Calculated properties

[DFT-r2SCAN] V2MnIr3 (Cmmm): imaginary part of the dielectric constant due to interband transitions at 3 eV = 29, imaginary part of the dielectric constant due to interband transitions at 5 eV = 9.7
[DFT-r2SCAN] Sc5CSe4 (I4/m): K = 75.2 GPa